Simulation summary

According to r2SCAN, Al2SiO2N2 (space group Pm) has an average volume per atom of 10.9 Å³ per atom. According to r²SCAN+rVV10, Pd2PtS6 (space group P21/c) (no spin) has a theoretical smallest direct band-gap energy Eg,dir of 1.36 eV. At the r²SCAN+rVV10 level, K2MgZrS4 (space group P2/m) shows a density ρ of 2.93 g cm⁻³, a formation energy with respect to competing phases of 1 meV per atom and a cohesive energy of 4.47 eV atom⁻¹. According to r2SCAN, YFe4Cu2 (space group P42/mnm) has a net magnetic moment μ of 1.55 μB/atom. According to r2SCAN, SrCuO3 (space group Pm-3m) (remark: the magnetic order is undecided) has a net magnetic moment μ of 0.07 μB/atom. According to r2SCAN, YCo3ZnB (space group P6/mmm) (remark: the magnetic order is undecided) has a net magnetic moment μ of 0.36 μB/atom. According to r2SCAN, Na5AlSi2O8 (space group C2) has a density ρ of 2.73 g cm⁻³, a formation energy with respect to competing phases of 42 meV per atom and a cohesive energy of 5.14 eV atom⁻¹. According to HSE06, Cs3Lu2Mg2Cl13 (space group C2) has a theoretical band gap Eg of 6.33 eV.